Calculated properties

Task: estimate the hybrid DFT (HSE06) result for TiGe2O6 (space group P321).
Answer: net magnetic moment 0.00 μB per atom